Within transition-state theory on RPBE//r²SCAN+rVV10, the etch step (*O)2SiF2 + CF3(g) → (*O)SiF2(CF3) + *O• (CF3• breaking the Si-O back bond, from the Si side; once the site has reacted with 1 HF) on amorphous SiO₂ with 4.1×10¹⁴ F atoms/cm² (initial bond lengths at one Si site: Si–F 1.56 and 1.57 Å, Si–O 1.60 and 1.60 Å, cell area 1.45 nm²) (remark: r2SCAN+rVV10 missed its lab check on barriers; one patch of a glass that a learned potential made; one site of one small amorphous model; semilocal DFT tends to lower or remove radicals' barriers; the surface is metastable, as it has a lower form) is found to have a log10 of the rate of crossing the barrier in s⁻¹ (from the gas at 1 Torr, per free site, 25 °C) of -43.9, a log10 of the rate of crossing the barrier in s⁻¹ (from the gas at 1 Torr, per free site, 250 °C) of -24.3 and a log10 of the rate of crossing the barrier in s⁻¹ (from the gas at 1 Torr, per free site, 600 °C) of -13.6.
The etch step (*Ge)2(*GeH)Ge• + COF2(g) → (*Ge)2(*GeH)GeF + COF(g) (the dangling bond taking F from COF2) on H/Ge(100)-(2×1) with H-Ge-Ge-H dimers (1.28 nm² surface cell) was studied in transition-state theory on r²SCAN+rVV10 (remark: this method missed its lab check on barriers; semilocal DFT tends to lower or remove radicals' barriers), where its log10 of the rate of crossing the barrier in s⁻¹ (from the gas at 1 Torr, per free site, 25 °C) equals -13.6, its log10 of the rate of crossing the barrier in s⁻¹ (from the gas at 1 Torr, per free site, 250 °C) equals -6.6, its log10 of the rate of crossing the barrier in s⁻¹ (from the gas at 1 Torr, per free site, 600 °C) equals -2.6, its log10 of the rate constant of crossing the barrier in s⁻¹ (from the adsorbed state, 25 °C) equals -6.7, its log10 of the rate constant of crossing the barrier in s⁻¹ (from the adsorbed state, 250 °C) equals 1.6 and its log10 of the rate constant of crossing the barrier in s⁻¹ (from the adsorbed state, 600 °C) equals 6.1.
Within transition-state theory on HSE06-D3(BJ)//r²SCAN+rVV10 with a CCSD(T) cluster correction, the etch step H(g) → H (on the site's own Si), with the surface's N-Si parted (the first reaction of H• near the Si-N back bond (to *NH) of (*N)2(*NH)SiF) on β-Si3N4(0001) with 6.0 F and 6.0 NH per nm² (1.50 nm² cell) (remark: this method missed its lab check on barriers; a lower path may exist; another bond may react more easily; semilocal DFT tends to lower or remove radicals' barriers; the saddle may be that of another motion) is found to have a log10 of the rate of crossing the barrier in s⁻¹ (from the gas at 1 Torr, per free site, 25 °C) of -28.9, a log10 of the rate of crossing the barrier in s⁻¹ (from the gas at 1 Torr, per free site, 250 °C) of -14.6 and a log10 of the rate of crossing the barrier in s⁻¹ (from the gas at 1 Torr, per free site, 600 °C) of -7.0.